DFT results

- RuO(C6H6)* → Ru(C6H6)* + O* on Ru(10-15): rev-vdW-DF2 (remark: this method missed its lab check; a bond is so stretched that an adsorbate may be little more than its pieces; the barrier may be too low, as DFT didn't follow the whole path) activation energy (Ea) relative to the adsorbed reactant state 0.28 eV
- loss of the cyclic C(CH2)CHCHCHCHCH ligand from adsorbed Mo(cyclo-C(CH2)CHCHCHCHCH) to the Mo(110) surface, leaving Mo*: r2SCAN+rVV10//rev-vdW-DF2 (remark: the same calculation in rev-vdW-DF2 missed its lab check) activation energy (Ea) relative to the adsorbed reactant state 0.65 eV